r2SCAN molecular dynamics run on Si(100)-(2×1):H with one H per dimer Si atom, one impact of a neutral 50 eV Ar atom, incident at 75° from the normal, on a line that passes 1.98 Å from H 1.4 Å above the top and 1.01 Å from H 1.4 Å above the top, slab at 0 K (remark: not checked against measurements; one trajectory, not a mean) finished: KE of reflected Ar = 30.27 eV, fraction of incident energy retained by the reflected Ar = 60.5 %, Ar reflection angle (from the surface normal) = 74 deg, scattering angle of reflected Ar relative to the incident direction = 31 deg
r2SCAN molecular dynamics run on bare (100) face of Si₀.₅Ge₀.₅ reconstructed into a p(2×2) pattern of tilted dimers, one impact of a neutral 50 eV Ar atom, incident along the normal, aimed at a point 0.1 Å from the highest Si atom, on a line that passes 0.10 Å from Si 0.9 Å below the top and 1.97 Å from Ge 3.1 Å below the top, slab at 0 K (remark: not checked against measurements; the slab is thin for this impact; one trajectory, not a mean) finished: KE of reflected Ar = 0.98 eV, fraction of incident energy retained by the reflected Ar = 2.0 %, kinetic energy of the Si ejected from the back = 1.98 eV, exit angle of the Si ejected from the back (from the normal) = 50 degrees, Ar reflection angle (from the surface normal) = 11 deg, scattering angle of reflected Ar relative to the incident direction = 169 deg